Relaxed structures from a DFT study of Sc on Si's site in SiC (F-43m)

They can include metastable forms and reference structures, such as a clean host or a free molecule. Learned potentials proposed many of the starting structures, and made any amorphous part.

A periodic cell (C128ScSi127, net moment 1 μB), relaxed in HSE06:
256
Lattice="-8.6976 8.6976 8.6976 8.6976 -8.6976 8.6976 8.6976 8.6976 -8.6976" pbc="T T T"
C 7.611 7.611 -7.609
Si 8.697 6.522 -6.522
Si 6.526 8.697 -6.519
C 7.61 5.436 -5.437
C 5.436 7.61 -5.435
C 9.782 7.61 -5.434
C 5.433 11.957 -5.434
Si 8.696 4.347 -4.347
Si 6.524 6.522 -4.35
Si 10.871 6.522 -4.348
Si 4.349 8.698 -4.35
C 7.61 3.262 -3.261
C 11.984 3.287 -3.259
C 5.436 5.437 -3.263
C 9.785 5.436 -3.261
C 3.261 7.611 -3.261
C 7.612 7.61 -3.264
C 5.436 9.786 -3.262
Si 8.711 2.189 -2.16
Si 13.049 2.18 -2.169
Si 6.525 4.347 -2.177
Si 10.874 4.353 -2.169
Si 4.352 6.523 -2.18
Si 8.698 6.522 -2.175
Si 6.529 8.699 -2.18
Si 4.347 10.873 -2.177
C 3.261 1.086 -1.087
C 7.61 1.087 -1.087
C 11.984 1.09 -1.061
C 5.438 3.26 -1.089
C 9.786 3.284 -1.065
C 3.267 5.431 -1.095
C 7.611 5.437 -1.087
C 1.088 7.609 -1.087
C 5.444 7.609 -1.096
C 3.261 9.786 -1.089
C 5.433 11.955 -1.084
C 3.256 14.131 -1.084
Si -0.001 -0.001 0
Si 4.339 -0.002 0.009
Si 8.696 0.002 -0.002
Si 13.056 0.001 0.013
Si 2.175 2.169 -0.004
Si 6.525 2.172 -0.002
Si 10.874 2.18 0.004
Si 15.22 2.172 0.001
Si 4.353 4.344 -0.005
Si 8.699 4.358 0.009
Si 2.181 6.516 -0.018
Si 6.529 6.523 -0.004
Si 4.369 8.705 -0.02
Si 2.175 10.88 -0.005
C 3.254 -1.086 1.095
C 7.61 -1.088 1.087
C 11.96 -1.087 1.09
C 1.086 1.088 1.088
C 5.436 1.086 1.088
C 9.785 1.088 1.087
C 14.141 1.087 1.096
C -1.089 3.26 1.087
C 3.267 3.254 1.082
C 7.611 3.262 1.088
C 11.961 3.265 1.092
C 1.1 5.404 1.055
C 5.443 5.431 1.082
C 9.783 5.444 1.095
C 3.294 7.597 1.055
C 7.61 7.611 1.087
C 1.086 9.789 1.085
C 5.437 9.786 1.087
C 3.261 11.961 1.088
C 1.086 14.136 1.086
Si -0.028 6.463 2.114
Si 2.234 8.726 2.114
Si 4.346 -2.173 2.176
Si 8.697 -2.173 2.173
Si 13.044 -2.173 2.176
Si 2.17 -0.001 2.178
Si 6.524 -0.001 2.173
Si 10.871 0.001 2.173
Si -0.001 2.172 2.174
Si 4.352 2.169 2.174
Si 8.698 2.174 2.173
Si 13.046 2.173 2.176
Si 2.181 4.331 2.168
Si 6.529 4.345 2.174
Si 10.87 4.351 2.176
Si 4.367 6.516 2.168
Si 8.698 6.527 2.178
Si 6.525 8.698 2.174
Si -0.022 10.899 2.16
Si 4.353 10.881 2.173
Si 2.172 13.049 2.176
C 1.308 7.39 3.041
C 3.294 5.404 3.248
C -1.19 9.887 3.158
C 3.262 -3.259 3.262
C 7.611 -3.26 3.262
C 11.951 -3.254 3.263
C 5.436 -1.086 3.262
C 9.782 -1.085 3.261
C -1.086 1.088 3.264
C 3.261 1.088 3.263
C 7.612 1.085 3.261
C 11.958 1.086 3.262
C 1.088 3.261 3.261
C 5.444 3.253 3.261
C 9.783 3.261 3.262
C -1.092 5.434 3.263
C 7.61 5.436 3.263
C 11.957 5.435 3.262
C 5.436 7.609 3.261
C 3.263 9.789 3.263
C 7.609 9.783 3.264
C 1.088 11.962 3.261
Si 8.697 -4.349 4.348
Si 13.037 -4.34 4.347
Si 6.526 -2.17 4.348
Si 10.868 -2.171 4.348
Si 0 0 4.349
Si 4.349 -0.001 4.349
Si 8.697 0 4.348
Si -2.175 2.175 4.349
Si 2.175 2.172 4.35
Si 10.867 2.171 4.348
Si 0 4.346 4.349
Si 8.698 4.349 4.349
Si 6.525 6.523 4.35
Sc 0.058 8.64 4.291
Si 4.351 8.698 4.349
Si -2.189 10.887 4.335
Si 4.358 -4.336 4.35
Si 6.529 2.169 4.35
Si 4.369 4.329 4.356
Si 13.033 4.339 4.35
Si -2.201 6.509 4.37
Si 2.235 6.463 4.377
Si -4.347 8.699 4.35
Si 2.189 10.899 4.37
C 7.609 -5.436 5.435
C 11.958 -5.436 5.435
C 5.443 -3.253 5.436
C 9.784 -3.261 5.436
C 3.26 -1.087 5.435
C 7.612 -1.085 5.437
C 1.085 1.088 5.434
C 5.436 1.087 5.437
C 9.782 1.085 5.437
C -1.088 3.263 5.437
C 3.261 3.26 5.437
C 7.611 3.261 5.437
C 11.95 3.254 5.436
C -3.288 5.411 5.439
C 1.086 5.434 5.44
C 5.437 5.436 5.437
C 9.784 5.437 5.435
C -5.436 7.61 5.437
C 3.263 7.612 5.44
C 7.609 7.613 5.434
C -3.262 9.785 5.436
C 5.434 9.785 5.437
C -1.19 7.506 5.538
C 1.191 9.887 5.538
Si 10.872 -4.353 6.518
Si 6.522 -4.348 6.521
Si 4.348 -2.173 6.522
Si 8.697 -2.175 6.521
Si 2.17 -0.001 6.52
Si 6.523 0 6.524
Si 10.872 0.001 6.521
Si 0 2.175 6.523
Si 4.347 2.172 6.524
Si 8.697 2.174 6.524
Si -2.18 4.346 6.528
Si 2.175 4.344 6.532
Si 10.87 4.349 6.522
Si 6.525 4.35 6.524
Si -4.353 6.521 6.529
Si -0.022 6.509 6.55
Si 4.353 6.522 6.532
Si 8.698 6.528 6.52
Si -6.522 8.697 6.523
Si -2.189 8.684 6.538
Si 2.189 8.719 6.55
Si 6.522 8.698 6.523
Si -4.347 10.87 6.521
C 7.609 -7.611 7.61
C 5.44 -5.433 7.614
C 9.786 -5.445 7.602
C 3.264 -3.257 7.613
C 7.609 -3.262 7.609
C 1.086 -1.087 7.61
C 5.433 -1.086 7.608
C -1.087 1.088 7.61
C 3.252 1.087 7.603
C 7.61 1.088 7.612
C 1.085 3.26 7.613
C 5.433 3.265 7.606
C 9.783 3.264 7.608
C -1.09 5.411 7.636
C 3.261 5.437 7.612
C 7.611 5.445 7.603
C -7.611 7.612 7.61
C -3.284 7.609 7.633
C 1.088 7.61 7.613
C 5.438 7.612 7.613
Si 8.69 -4.369 8.677
Si 4.347 -4.348 8.699
Si 2.173 -2.173 8.7
Si 6.515 -2.175 8.693
Si 0.001 0 8.697
Si 4.336 0.001 8.688
Si 8.697 0 8.695
Si -2.172 2.176 8.699
Si 2.173 2.173 8.698
Si 6.518 2.18 8.695
Si -4.35 4.35 8.699
Si -0.002 4.339 8.71
Si 4.347 4.35 8.699
Si 8.696 4.362 8.688
Si -6.525 6.525 8.7
Si -2.18 6.521 8.702
Si 2.172 6.525 8.7
Si 6.524 6.525 8.698
C 5.434 -3.261 9.786
C 3.259 -1.087 9.784
C 7.606 -1.086 9.783
C 1.087 1.086 9.786
C 5.41 1.09 9.759
C -1.087 3.254 9.794
C 3.256 3.265 9.783
C 7.608 3.287 9.759
C -3.265 5.434 9.79
C 1.086 5.435 9.787
C 5.433 5.441 9.783
Si 6.515 -4.354 10.871
Si 4.346 -2.173 10.874
Si 2.175 0.001 10.873
Si 6.496 0.022 10.858
Si 0 2.171 10.876
Si 4.344 2.18 10.87
Si -2.174 4.349 10.873
Si 2.173 4.351 10.873
Si 6.518 4.353 10.87
C 1.087 -1.085 11.961
C 5.433 -1.088 11.959
C 3.261 1.088 11.959
C -3.26 3.264 11.961
C 1.087 3.261 11.96
C 5.413 3.284 11.958
Si 2.175 -2.173 13.047
Si 0 0 13.046
Si -2.175 2.174 13.047
Si 2.176 2.174 13.046
C 1.087 1.085 14.132
Si -0.002 2.169 15.215

A periodic cell (C128ScSi127, charge -1), relaxed in HSE06:
256
Lattice="-8.6976 8.6976 8.6976 8.6976 -8.6976 8.6976 8.6976 8.6976 -8.6976" pbc="T T T"
C 7.484 7.484 -7.484
Si 8.675 6.502 -6.503
Si 6.502 8.675 -6.503
C 7.607 5.405 -5.406
C 5.405 7.608 -5.406
Si 4.345 4.346 -4.346
Si 8.696 4.336 -4.336
Si 6.517 6.517 -4.345
Si 4.336 8.696 -4.336
C 3.26 3.26 -3.26
C 7.611 3.251 -3.252
C 11.953 3.266 -3.266
C 5.432 5.432 -3.256
C 9.784 5.435 -3.26
C 3.251 7.611 -3.252
C 7.609 7.609 -3.262
C 5.435 9.784 -3.26
C 3.265 11.953 -3.266
Si 4.346 2.172 -2.172
Si 8.697 2.169 -2.17
Si 13.042 2.18 -2.18
Si 2.172 4.346 -2.172
Si 6.523 4.346 -2.172
Si 10.87 4.352 -2.175
Si 4.346 6.523 -2.172
Si 8.697 6.524 -2.177
Si 2.169 8.697 -2.17
Si 6.524 8.697 -2.177
Si 4.352 10.87 -2.175
Si 2.18 13.042 -2.18
C 3.261 1.087 -1.088
C 7.609 1.084 -1.085
C 11.96 1.088 -1.088
C 1.087 3.261 -1.088
C 5.437 3.262 -1.087
C 9.785 3.261 -1.086
C 3.262 5.437 -1.087
C 7.611 5.437 -1.088
C 1.084 7.61 -1.085
C 5.436 7.611 -1.088
C 3.261 9.785 -1.086
C 1.088 11.96 -1.088
Sc 0 0 0
Si 4.343 0 0
Si 8.697 0 0
Si 13.052 0 0
Si 2.195 2.195 0.022
Si 6.521 2.174 0.001
Si 10.874 2.174 -0.001
Si 0 4.343 0
Si 8.697 4.349 0
Si 4.361 4.361 0.002
Si 2.173 6.521 0.001
Si 6.528 6.528 0
Si 0 8.697 0
Si 4.349 8.698 0
Si 2.173 10.874 -0.001
Si 0 13.052 0
C 3.261 -1.088 1.087
C 7.609 -1.085 1.084
C 11.96 -1.088 1.088
C 5.435 1.088 1.088
C 9.785 1.084 1.085
C 14.134 1.087 1.087
C -1.088 3.261 1.087
C 3.292 3.292 1.09
C 7.61 3.261 1.086
C 11.958 3.262 1.087
C 1.088 5.435 1.088
C 5.446 5.446 1.086
C 9.784 5.436 1.087
C -1.085 7.61 1.085
C 3.261 7.61 1.086
C 7.613 7.613 1.088
C 1.084 9.785 1.085
C 5.436 9.784 1.087
C -1.088 11.96 1.088
C 3.262 11.958 1.087
C 1.087 14.134 1.087
C 1.213 1.213 1.213
Si 4.346 -2.172 2.172
Si 8.697 -2.17 2.169
Si 13.042 -2.18 2.18
Si 2.195 0.022 2.195
Si 6.521 0.001 2.174
Si 10.874 -0.001 2.174
Si 0.022 2.195 2.195
Si 4.353 2.18 2.18
Si 8.697 2.169 2.169
Si 13.049 2.172 2.172
Si -2.172 4.346 2.172
Si 10.872 4.346 2.172
Si 2.18 4.353 2.18
Si 6.525 4.352 2.174
Si 0 6.521 2.174
Si 4.351 6.525 2.174
Si 8.698 6.524 2.177
Si -2.17 8.697 2.169
Si 2.169 8.698 2.169
Si 6.524 8.698 2.177
Si -0.001 10.874 2.174
Si 4.346 10.872 2.172
Si -2.18 13.042 2.18
Si 2.172 13.049 2.172
C 3.26 -3.26 3.26
C 7.611 -3.252 3.251
C 11.953 -3.266 3.266
C 1.087 -1.088 3.261
C 5.437 -1.087 3.262
C 9.785 -1.086 3.261
C -1.088 1.087 3.261
C 3.292 1.09 3.292
C 7.61 1.086 3.261
C 11.958 1.087 3.262
C -3.26 3.26 3.26
C 1.09 3.292 3.292
C 5.442 3.266 3.266
C 9.784 3.251 3.251
C -1.087 5.437 3.262
C 3.265 5.442 3.266
C 7.611 5.435 3.26
C -3.252 7.611 3.251
C 1.086 7.61 3.261
C 5.435 7.611 3.26
C -1.087 9.785 3.261
C 3.251 9.784 3.251
C -3.266 11.953 3.266
C 1.086 11.958 3.262
Si 4.345 -4.346 4.346
Si 8.696 -4.337 4.336
Si 2.172 -2.172 4.346
Si 6.523 -2.173 4.346
Si 0 0 4.343
Si 8.697 0 4.349
Si -2.172 2.172 4.346
Si 10.872 2.172 4.346
Si -4.346 4.345 4.346
Si 8.699 4.336 4.336
Si -2.173 6.523 4.346
Si -4.337 8.696 4.336
Si 0 8.697 4.349
Si 4.336 8.699 4.336
Si 2.172 10.872 4.346
Si 10.87 -2.175 4.352
Si 4.361 0.002 4.361
Si 2.18 2.18 4.353
Si 6.525 2.174 4.352
Si 0.001 4.361 4.361
Si 4.352 4.352 4.352
Si 2.174 6.525 4.352
Si 6.525 6.526 4.351
Si -2.175 10.87 4.352
C 7.607 -5.406 5.405
C 5.432 -3.256 5.432
C 9.784 -3.26 5.435
C 3.262 -1.087 5.437
C 7.611 -1.088 5.437
C 1.088 1.088 5.435
C 5.446 1.086 5.446
C 9.784 1.087 5.437
C -1.087 3.262 5.437
C 3.265 3.266 5.442
C 7.611 3.26 5.435
C -3.256 5.432 5.432
C 1.086 5.446 5.446
C 5.437 5.437 5.437
C 9.787 5.405 5.405
C -5.406 7.607 5.405
C -1.088 7.611 5.437
C 3.26 7.611 5.435
C 7.61 7.61 5.436
C -3.26 9.784 5.435
C 1.087 9.784 5.437
C 5.405 9.787 5.405
Si 8.675 -6.503 6.502
Si 6.517 -4.345 6.517
Si 4.346 -2.173 6.523
Si 8.697 -2.177 6.524
Si 2.173 0.001 6.521
Si 6.528 0 6.528
Si 0 2.174 6.521
Si 4.351 2.174 6.525
Si 8.698 2.177 6.524
Si -2.173 4.346 6.523
Si 2.174 4.352 6.525
Si 6.525 4.351 6.526
Si -4.345 6.517 6.517
Si 0 6.528 6.528
Si 4.351 6.526 6.526
Si 8.72 6.502 6.502
Si -6.503 8.675 6.502
Si -2.177 8.697 6.524
Si 2.176 8.698 6.524
Si 6.502 8.72 6.502
C 7.484 -7.485 7.484
C -7.485 7.484 7.484
C 5.405 -5.406 7.608
C 3.251 -3.252 7.611
C 7.609 -3.262 7.609
C 1.084 -1.085 7.61
C 5.436 -1.088 7.611
C -1.085 1.084 7.61
C 3.261 1.086 7.61
C 7.613 1.088 7.613
C -3.252 3.251 7.611
C 1.086 3.261 7.61
C 5.435 3.26 7.611
C -5.406 5.405 7.608
C -1.088 5.436 7.611
C 3.26 5.435 7.611
C 7.61 5.436 7.61
C -3.263 7.609 7.609
C 1.088 7.613 7.613
C 5.436 7.61 7.61
Si 6.502 -6.503 8.675
Si 4.336 -4.337 8.696
Si 2.169 -2.17 8.698
Si 6.524 -2.177 8.697
Si 0 0 8.698
Si 4.349 0 8.698
Si -2.17 2.169 8.697
Si 2.169 2.169 8.698
Si 6.524 2.177 8.698
Si -4.337 4.336 8.696
Si 0 4.349 8.698
Si 4.336 4.336 8.699
Si -6.503 6.502 8.675
Si -2.177 6.524 8.697
Si 2.176 6.524 8.698
Si 6.502 6.502 8.72
C 5.435 -3.26 9.784
C 3.261 -1.086 9.785
C 1.084 1.084 9.785
C 5.436 1.087 9.784
C -1.087 3.261 9.785
C 3.251 3.251 9.784
C -3.261 5.435 9.784
C 1.087 5.437 9.784
C 5.405 5.405 9.788
Si 4.351 -2.175 10.87
Si 2.173 -0.001 10.874
Si -0.001 2.174 10.874
Si 4.346 2.172 10.872
Si 2.172 4.346 10.872
Si -2.175 4.352 10.87
C 3.265 -3.266 11.953
C 1.088 -1.088 11.96
C -1.088 1.088 11.96
C 3.262 1.086 11.958
C -3.266 3.266 11.953
C 1.086 3.262 11.958
Si 2.18 -2.18 13.042
Si -2.18 2.18 13.042
Si 2.172 2.172 13.049
Si 0 0 13.052
C 1.087 1.087 14.134

A periodic cell (C128ScSi127, charge +1, net moment 2 μB), relaxed in DD-r2SCAN (15.3% exact exchange):
256
Lattice="-8.6887 8.6887 8.6887 8.6887 -8.6887 8.6887 8.6887 8.6887 -8.6887" pbc="T T T"
C 7.522 7.519 -7.519
Si 8.669 6.495 -6.495
C 7.599 5.409 -5.409
C 11.945 5.428 -5.428
C 5.412 7.602 -5.412
C 9.773 7.597 -5.424
C 7.597 9.774 -5.427
Si 8.687 4.334 -4.333
Si 13.033 4.341 -4.341
Si 6.511 6.514 -4.341
Si 10.861 6.507 -4.333
Si 6.507 10.862 -4.338
C 7.601 3.252 -3.251
C 11.942 3.259 -3.259
C 5.427 5.429 -3.255
C 9.772 5.427 -3.254
C 7.601 7.602 -3.259
C 5.427 9.773 -3.256
Si 4.354 2.184 -2.183
Si 8.688 2.169 -2.169
Si 13.027 2.174 -2.174
Si 6.519 4.346 -2.173
Si 10.859 4.343 -2.169
Si 4.343 6.52 -2.173
Si 8.687 6.517 -2.171
Si 6.515 8.688 -2.171
Si 4.344 10.856 -2.171
C 3.258 1.088 -1.088
C 7.6 1.084 -1.084
C 11.945 1.086 -1.086
C 5.431 3.26 -1.086
C 9.773 3.257 -1.084
C 3.257 5.433 -1.087
C 7.601 5.431 -1.086
C 11.939 5.435 -1.085
C 1.083 7.602 -1.084
C 5.43 7.604 -1.086
C 9.772 7.604 -1.086
C 3.256 9.774 -1.085
C 1.086 11.946 -1.086
C 5.435 11.939 -1.087
C 3.284 14.09 -1.099
Sc 0.112 0 0.001
Si 4.352 0 0
Si 8.688 0 0
Si 13.03 0 0
Si 2.223 2.238 -0.027
Si 6.518 2.173 -0.001
Si 10.86 2.171 0
Si 15.184 2.182 -0.012
Si 8.688 4.344 -0.001
Si -0.003 4.351 0.002
Si 4.361 4.365 -0.008
Si 13.023 4.351 -0.001
Si 2.171 6.52 0
Si 6.52 6.522 -0.002
Si 10.856 6.519 0
Si -0.001 8.689 0
Si 4.343 8.689 0
Si 2.171 10.857 0.001
Si 6.52 10.856 0.003
Si 4.361 13.012 0.009
Si 2.223 15.139 0.028
C 3.258 -1.088 1.089
C 7.6 -1.084 1.085
C 11.945 -1.086 1.087
C 5.427 1.087 1.087
C 9.773 1.084 1.085
C 14.116 1.086 1.087
C 3.284 3.287 1.099
C 7.6 3.258 1.086
C 11.944 3.258 1.086
C 1.086 5.432 1.087
C 5.435 5.438 1.088
C 9.772 5.43 1.086
C -1.086 7.602 1.085
C 3.256 7.603 1.086
C 7.602 7.604 1.087
C 1.083 9.775 1.085
C 5.43 9.774 1.087
C -1.088 11.948 1.087
C 3.257 11.944 1.088
C 1.084 14.113 1.092
C 1.283 1.286 1.287
Si 4.354 -2.184 2.184
Si 8.688 -2.169 2.17
Si 13.027 -2.174 2.175
Si 2.223 -0.027 2.239
Si 6.518 -0.001 2.174
Si 10.86 -0.001 2.171
Si 15.184 -0.013 2.182
Si -0.035 2.227 2.228
Si 4.359 2.179 2.179
Si 8.686 2.167 2.168
Si 13.029 2.171 2.171
Si 6.517 4.346 2.17
Si 10.858 4.341 2.167
Si 2.175 4.363 2.179
Si -0.002 6.52 2.173
Si 4.344 6.522 2.172
Si 8.687 6.516 2.17
Si -2.169 8.691 2.167
Si 2.168 8.689 2.171
Si 6.515 8.689 2.172
Si -0.001 10.86 2.173
Si 4.343 10.857 2.174
Si 2.173 13.022 2.182
C 7.601 -3.252 3.252
C 11.942 -3.259 3.26
C 5.431 -1.086 3.261
C 9.773 -1.085 3.257
C 3.284 1.099 3.287
C 7.6 1.085 3.258
C 11.944 1.085 3.258
C 1.097 3.285 3.285
C 5.434 3.262 3.263
C 9.774 3.251 3.252
C 14.117 3.257 3.258
C -1.088 5.432 3.259
C 3.26 5.437 3.263
C 7.6 5.431 3.257
C 11.949 5.426 3.252
C 1.084 7.603 3.259
C 5.427 7.604 3.257
C -1.087 9.775 3.258
C 3.251 9.774 3.254
C -3.261 11.944 3.26
C 1.083 11.943 3.262
C 5.427 11.948 3.256
Si 8.687 -4.334 4.334
Si 13.033 -4.341 4.342
Si 6.519 -2.174 4.346
Si 10.859 -2.169 4.344
Si 8.688 -0.001 4.345
Si 6.517 2.17 4.347
Si 10.858 2.167 4.341
Si 4.343 4.347 4.348
Si 8.679 4.326 4.327
Si 13.032 4.342 4.342
Si -2.171 6.519 4.343
Si 2.17 6.522 4.348
Si 6.507 6.515 4.339
Si 10.863 6.51 4.326
Si -0.001 8.69 4.345
Si 4.334 8.69 4.338
Si 8.686 8.687 4.338
Si -2.17 10.863 4.343
Si 2.17 10.858 4.346
Si 6.511 10.863 4.342
Si -0.003 0.001 4.352
Si 4.361 -0.008 4.366
Si 13.022 -0.001 4.351
Si 2.175 2.179 4.364
Si -0.009 4.362 4.363
C 7.599 -5.409 5.41
C 11.945 -5.428 5.429
C 5.427 -3.256 5.43
C 9.772 -3.255 5.428
C 3.257 -1.088 5.434
C 7.601 -1.086 5.432
C 11.939 -1.085 5.436
C 1.086 1.087 5.432
C 5.435 1.087 5.438
C 9.772 1.086 5.431
C -1.088 3.258 5.432
C 3.26 3.263 5.438
C 7.6 3.257 5.431
C 11.949 3.252 5.427
C -3.255 5.426 5.427
C 1.085 5.437 5.438
C 5.428 5.431 5.432
C 9.786 5.404 5.404
C -1.089 7.603 5.431
C 3.255 7.604 5.431
C 7.597 7.603 5.428
C -3.258 9.775 5.429
C 1.084 9.774 5.432
C 5.412 9.776 5.413
Si 8.669 -6.495 6.496
Si 6.511 -4.341 6.515
Si 10.861 -4.334 6.507
Si 4.343 -2.174 6.521
Si 8.687 -2.171 6.517
Si 2.171 -0.001 6.52
Si 6.52 -0.002 6.522
Si 10.856 0 6.519
Si -0.002 2.173 6.52
Si 4.344 2.171 6.522
Si 8.687 2.169 6.516
Si -2.171 4.342 6.519
Si 2.17 4.348 6.522
Si 6.507 4.338 6.516
Si 10.863 4.326 6.51
Si -4.33 6.51 6.511
Si -0.002 6.522 6.522
Si 4.34 6.518 6.519
Si 8.653 6.461 6.462
Si -2.171 8.69 6.516
Si 2.171 8.689 6.518
Si 6.495 8.701 6.507
C 9.971 7.403 7.403
C 7.523 -7.52 7.52
C 5.412 -5.413 7.602
C 9.773 -5.424 7.598
C 7.601 -3.259 7.603
C 5.43 -1.087 7.604
C -1.086 1.085 7.602
C 3.256 1.085 7.604
C 7.602 1.087 7.605
C 1.084 3.258 7.603
C 5.427 3.257 7.605
C -1.089 5.431 7.604
C 3.255 5.431 7.604
C 7.597 5.427 7.604
C -3.261 7.602 7.603
C 1.085 7.604 7.605
C 5.427 7.602 7.603
Si 6.515 -2.172 8.689
Si -0.001 0 8.689
Si 4.343 0 8.689
Si 2.168 2.17 8.689
Si 6.515 2.172 8.689
Si -0.001 4.345 8.69
Si 4.334 4.338 8.69
Si 8.686 4.338 8.688
Si -2.171 6.516 8.691
Si 2.171 6.518 8.69
Si 6.495 6.507 8.702
C 7.597 -5.427 9.774
C 5.427 -3.257 9.773
C 3.256 -1.085 9.775
C 1.083 1.085 9.775
C 5.43 1.087 9.774
C -1.087 3.258 9.775
C 3.251 3.253 9.774
C -3.258 5.429 9.776
C 1.084 5.432 9.774
C 5.412 5.413 9.776
Si 6.507 -4.338 10.863
Si 4.344 -2.171 10.856
Si 2.171 0.001 10.858
Si -0.001 2.172 10.861
Si 4.343 2.174 10.857
Si -2.17 4.343 10.863
Si 2.17 4.346 10.858
Si 6.511 4.341 10.864
C 1.086 -1.087 11.946
C 5.435 -1.087 11.94
C -1.088 1.086 11.948
C 3.257 1.088 11.944
C 1.083 3.261 11.944
Si 4.361 0.008 13.012
Si 2.173 2.182 13.023
C 3.284 -1.099 14.091
C 1.084 1.091 14.113
Si 2.223 0.027 15.139
